DFT results

[LAK on r2SCAN geometries] amorphous InGaZnO4 of low density (5.24 g/cm³), O atom (bonded to 2 Ga and 1 Zn at 1.81 to 2.01 Å), defect-free, quenched sample 5 (remark: such values missed their lab check; a learned potential made the glass): quadrupole coupling C_Q of ¹⁷O = 4.18 MHz
[transition-state theory on r2SCAN+rVV10] amorphous SiO2 with 4.1 OH per nm², reaction Mo(CO)6 → Mo(CO)5* + CO at a full inhibitor layer of 2,2,6,6-tetramethyl-3,5-heptanedione (enol) (bound by Hthd + OH* → C11H19O2* + H2O; 1.4 per nm²), 1.45 nm² cell, gas at 10 Pa (remark: not checked against measurements; an unconfirmed saddle; one patch of a glass that a learned potential made; the reference layer relaxed to a lower form; the slab has a lower form; with estimated vibrations): Arrhenius activation energy of the reaction from the adsorbed state (250 °C) = 1.72 eV, log10 of the prefactor of the reaction from the adsorbed state in s⁻¹ (250 °C) = 12.1, log10 of the rate constant of the reaction from the adsorbed state in s⁻¹ (250 °C) = -4.5, log10 of the reverse rate constant in s⁻¹ (250 °C) = 6.6, log10 of the reaction probability per collision (250 °C) = -16.7
[HSE06 on r2SCAN geometries] 4H polytype of SiC (P6₃mc) with tin substituted for 2.78% of its carbon atoms (1.3×10²¹ dopants per cm³), ordered array of neutral impurities on hexagonal (h) sites, 4 nearest-neighbor Si, pure host's r2SCAN lattice, local symmetry 3m, spin-orbit coupling neglected (remark: not checked against measurements; another form is close in energy, and other methods may prefer it; the valence band edge is ill-defined): computed mean energy of the third-lowest impurity band in the gap (above the valence band edge) = 1.19 eV, computed bottom of the third-lowest impurity band in the gap (above the valence band edge) = 0.820 eV, computed top of the third-lowest impurity band in the gap (above the valence band edge) = 1.41 eV, filling of the third-lowest impurity band in the gap = 100 %, share on Sn of the third-lowest impurity band in the gap = 34 %, share on Sn's neighbors of the third-lowest impurity band in the gap = 21 %
[r2SCAN+rVV10//rev-vdW-DF2] *CH3NC → *CH2NC + *H over Mo(110) (remark: not checked against measurements): reaction energy (each species adsorbed separately) = -0.03 eV
[optB88-vdW//rev-vdW-DF2] surface reaction of acac ligands with adsorbed H2O to adsorbed Hacac and OH on Ni(111), Hacac: acetylacetone (enol), acac: acetylacetonate (remark: the same calculation in rev-vdW-DF2 missed its lab check): activation barrier from the separately adsorbed reactants = 0.22 eV
[rev-vdW-DF2] adsorbed CHCHCCHCH on Al-terminated θ-CuAl2(001): net Bader charge on the adsorbate = -2.95 e, work function change on adsorption (one adsorbate per 1.46 nm²) = -0.16 eV, highest harmonic wavenumber of the adsorbate = 2956 cm-1
[HSE06-D3(BJ)//r2SCAN+rVV10] clean InP(001)-2×4 with mixed dimers, reaction GaCH3(g) → GaCH3* (adsorption of a growth species), 2.77 nm² cell (remark: not checked against measurements; a bond of the slab itself opens): adsorption energy (negative if bound) = -1.92 eV
[DFT-PBEsol] nonpolar layered hexagonal AlN with its layers kept flat and 8.33% of its cation sites taken by B in unbroken chains along c, no external stress, supercell composition Al44B4N48 (remark: not checked against measurements): energy relative to the wurtzite phase = 285.5 meV per formula unit
[scalar-relativistic Hartree-Fock] Nb + Ba system (two neutral atoms in free space), lowest state found, impact parameter b = 0, vs. Ecm (remark: not checked against measurements): distance of closest approach (at 1000 eV) = 0.714 Å, distance of closest approach (at 3000 eV) = 0.511 Å
[ωB97M(2)//PBE0-D3(BJ)] gas-phase reaction InH2(NMe2) → InH3 + MeN=CH2 (remark: not checked against measurements): activation enthalpy at 298 K (one step) = 145.4 kJ/mol
[B2GP-PLYP-D3(BJ)//ωB97X-D3(BJ)] electron-impact cracking of GeH(NH2)3 gas to Ge(NH2)3⁺ + H + 2e⁻ (remark: not checked against measurements): thermochemical threshold energy at 0 K = 9.39 eV
[r2SCAN + one-dimensional multiphonon theory with HSE06 coupling] beta-trisilicon tetranitride (P6_3/m), N-site O (O_{N}), on N bonded to 3 Si at 1.74 Å on average, magnetization 1 μB per cell at charge -2 and 0 μB per cell at charge -3, not the lowest-energy form at charge -2 (remark: it has rearranged away from the named sites; one charge is never the lowest (negative U); from an extrapolated curve; other routes probably dominate; such values missed their lab check badly, and real capture can be far faster): direct multiphonon capture cross-section at 300 K (hole capture at charge -3) = 7.4e-22 cm²